First-principles data

Within HSE06, a K_i center in α-dibismuth tritelluride (remark: a lower state may be missing; this method missed its lab check) is found to have a highest stable charge q of 1 e and a lowest stable defect charge state of 0.00 e.
Within r²SCAN with HSE06 band edges, a Co_Zr center in orthorhombic lead(II) zirconate [No. 55] (remark: a further charge may be stable; this method missed its lab check) is found to have a highest stable charge q of 7 e and a lowest stable defect charge state of -5 e.
Bi on Ba's site in rhombohedral BaTiO3 [R3m] was studied in r²SCAN with HSE06 band edges (remark: a further charge may be stable), where its highest stable charge q equals 1 e and its lowest stable defect charge state equals 0.00 e.
Within DD-RSH-CAM, a Sb_Se center in rhombohedral dibismuth triselenide [No. 166] (6c Wyckoff site, 3 Bi neighbors, mean distance 2.85 Å) (remark: a further charge may be stable; a charge may not be stable; this method missed its lab check) is found to have a highest stable charge q of 5 e and a lowest stable defect charge state of -1 e.
A Pb_Ge center in cristobalite-like germanium(IV) selenide [No. 122] was studied in r²SCAN+rVV10 with HSE06 band edges (remark: a further charge may be stable), where its highest stable charge q equals 0.00 e and its lowest stable defect charge state equals -2 e.
Within r²SCAN+rVV10 with HSE06 band edges, a F_As center in cubic ordered AlSb0.75As0.25 [No. 215] (alloy with an ordered atomic arrangement) (remark: a further charge may be stable) is found to have a highest stable charge q of 2 e.
A B_Se center in zinc-blende ZnSe [No. 216] was studied in HSE06 (remark: a further charge may be stable), where its highest stable charge q equals 3 e.
Ca on Hf's site in HfZrO4 [P21] (an ordered alloy) was studied in HSE06 (remark: a further charge may be stable), where its highest stable charge q equals 0.00 e and its lowest stable defect charge state equals -2 e.